Simulation summary

| Crystal | Symmetry | Case | Method | Remark | Result |
|---|---|---|---|---|---|
| cubic Mg₂SiO₄ | Fd3̄m | Pt_Si, site fraction 1/8 | mTASK | - | net magnetic moment of the simulation cell (spin only) 4.004 μB; maximum spin magnetic moment on a single atom 2.074 μB |
| InGa3Al2N6 | Pmm2 | C substituting for N (site 2 of 4), 1 in 12 | DFT-LDA | doubtful | net magnetic moment of the simulation cell (spin only) 0.009 μB; maximum spin magnetic moment on a single atom 0.003 μB |
| trigonal W₃Se₂Te₄ | P3m1 | N_Se (site 2 of 2), site fraction 1/8 | DFT-LDA | doubtful: the moment doesn't fit the electron count, so bands are partly filled on this k-mesh | net magnetic moment of the simulation cell (spin only) 0.617 μB; maximum spin magnetic moment on a single atom 0.122 μB |
| Ag2In2GeO6 | C2/m | neutral In vacancy, 33-atom cell | DFT-LDA | doubtful | net magnetic moment of the simulation cell (spin only) 0.000 μB; maximum spin magnetic moment on a single atom 0.000 μB |
| In4GaAl2N7 | Cm | neutral In vacancy (site 4 of 4), 28-atom cell | AM05 | - | net magnetic moment of the simulation cell (spin only) 3 μB; maximum spin magnetic moment on a single atom 0.522 μB |
| monoclinic RbSO₂H | C2/m | Ba_Rb (5-fold site), site fraction 1/8 | vdW-DF-cx | - | net magnetic moment of the simulation cell (spin only) 1 μB; maximum spin magnetic moment on a single atom 0.527 μB |
| tetragonal MgPb₂S₂Se | I4/mmm | Sb_Se, site fraction 1/5 | GGA-PBEsol | doubtful | net magnetic moment of the simulation cell (spin only) 0.493 μB; maximum spin magnetic moment on a single atom 0.073 μB |
| hexagonal BaNiO₃ | P6₃mc | P_Ni, doped with 16.7% phosphorus | PBEsol+U | - | net magnetic moment of the simulation cell (spin only) 1 μB |
| monoclinic CsRbTe₃ | Cc | Sb_Te (5-fold site), site fraction 1/18 | r2SCAN meta-GGA | - | net magnetic moment of the simulation cell (spin only) 1 μB; maximum spin magnetic moment on a single atom 0.228 μB |
| rhombohedral Zn₆S₅Te | R3 | P_S (site 3 of 3), site fraction 1/20 | r2SCAN meta-GGA | doubtful | net magnetic moment of the simulation cell (spin only) 0.500 μB; maximum spin magnetic moment on a single atom 0.102 μB |
| cubic Cu₃N | Pm3̄m | Cr_Cu, doped with 8.33% chromium | HLE17 | - | net magnetic moment of the simulation cell (spin only) 4.996 μB |
| tetragonal Ga₂S₂Te | I4₁md | W_Ga, site fraction 1/16 | WC | doubtful: a missing or small moment may come from starting with too little spin, or none | net magnetic moment of the simulation cell (spin only) 1 μB; maximum spin magnetic moment on a single atom 0.593 μB |
| fergusonite LuTaO₄ | C2/c | Fe_Ta, site fraction 1/4 | PBEsol+SOC | - | net magnetic moment of the simulation cell (spin only) 2.997 μB; maximum spin magnetic moment on a single atom 2.167 μB; largest single-atom μ_orb (magnitude) 0.016 μB |
| B-V₂O₅ | C2/c | Ru_V, site fraction 1/8 | r2SCAN meta-GGA | - | net magnetic moment of the simulation cell (spin only) 3 μB |
| rhombohedral Ge₂MnTe₄ | R3̄m | Fe_Mn, site fraction 1/4 | HSE06 hybrid DFT | - | net magnetic moment of the simulation cell (spin only) 14.77 μB; maximum spin magnetic moment on a single atom 4.287 μB |
| cubic WMo₂Cr | F4̄3m | Sb_Cr, site fraction 1/8 | GGA-PBEsol | doubtful | net magnetic moment of the simulation cell (spin only) 0.001 μB; maximum spin magnetic moment on a single atom 0.000 μB |
| orthorhombic NaUO₃ | Pnma | Cl_O (4-fold site), site fraction 1/24 | r2SCAN meta-GGA | - | net magnetic moment of the simulation cell (spin only) 9 μB; maximum spin magnetic moment on a single atom 1.293 μB |
| θ-Al₂O₃ | - | Re_Al (4-fold site), doped with 6.25% rhenium | GGA-PBEsol | - | net magnetic moment of the simulation cell (spin only) 2 μB; maximum spin magnetic moment on a single atom 1.023 μB |
| triclinic Y₆NiI₁₀ | P1̄ | Ti_Y (site 1 of 3), site fraction 1/12 | r2SCAN meta-GGA | - | net magnetic moment of the simulation cell (spin only) 1 μB; maximum spin magnetic moment on a single atom 1.104 μB |
| orthorhombic SrH₄N₂ | Fddd | Sc_Sr, site fraction 1/4 | DD-RSH-CAM | doubtful | net magnetic moment of the simulation cell (spin only) 0.500 μB; maximum spin magnetic moment on a single atom 0.014 μB |
| monoclinic Ga₇AlP₈ | Pm | Hᵢ[0], 32-atom supercell | HLE16 | - | net magnetic moment of the simulation cell (spin only) 1 μB; maximum spin magnetic moment on a single atom 0.216 μB |
| huntite-type YbAl₃B₄O₁₂ | - | Va_Al[0], 40-atom supercell | r2SCAN meta-GGA | 4f levels left out; 4f moments left out | net magnetic moment of the simulation cell (spin only) 3 μB; maximum spin magnetic moment on a single atom 0.413 μB |
| GaAl6BN8 | F-43m | neutral N vacancy (next to 3 Al and 1 Ga), 32-atom cell | optPBE-vdW | doubtful: the moment doesn't fit the electron count, so bands are partly filled on this k-mesh | net magnetic moment of the simulation cell (spin only) 0.888 μB; maximum spin magnetic moment on a single atom 0.117 μB |
| monoclinic Rb₂Li₂ThO₄ | C2/m | Ta_Th, doped with 25% tantalum | OFR2 | doubtful | net magnetic moment of the simulation cell (spin only) 0.943 μB |
| monoclinic AcCN₂F | P2₁/m | Cᵢ[0], 40-atom supercell | r2SCAN meta-GGA | - | net magnetic moment of the simulation cell (spin only) 2 μB; maximum spin magnetic moment on a single atom 0.295 μB |
| ZrSnS3Se | P3m1 | La substituting for Zr (site 2 of 2), 1 in 6 | rev-vdW-DF2 | doubtful | net magnetic moment of the simulation cell (spin only) 0.281 μB; maximum spin magnetic moment on a single atom 0.044 μB |
| BaPbHgO2Br2 | Cm | Li substituting for Hg, 1 in 4 | PBEsol+U | - | net magnetic moment of the simulation cell (spin only) 0.994 μB; maximum spin magnetic moment on a single atom 0.176 μB |
| triclinic Bi₂Te₂S | P1̄ | Te_Bi[0] (6-fold site), 30-atom supercell | HSE06 hybrid DFT | doubtful | net magnetic moment of the simulation cell (spin only) 0.250 μB; maximum spin magnetic moment on a single atom 0.054 μB |
| monoclinic SnGeO₃ | P2₁/c | Al_Ge, site fraction 1/8 | HSE06 hybrid DFT | doubtful | net magnetic moment of the simulation cell (spin only) 1 μB |
| rhombohedral Cs₄ZnAs₂ | R3̄m | Va_Cs[0] (4-fold site), 28-atom supercell | DFT-LDA | doubtful | net magnetic moment of the simulation cell (spin only) 0.001 μB; maximum spin magnetic moment on a single atom 0.000 μB |
| chalcopyrite AgAlSe2 | I-42d | Zr substituting for Al, 1 in 10 | r2SCAN+rVV10 | - | net magnetic moment of the simulation cell (spin only) 1 μB; maximum spin magnetic moment on a single atom 0.598 μB |
| tetragonal GeSi₅N₈ | I4̄ | Nᵢ[0], 28-atom supercell | PBEsol+D3 | - | net magnetic moment of the simulation cell (spin only) 1 μB; maximum spin magnetic moment on a single atom 0.188 μB |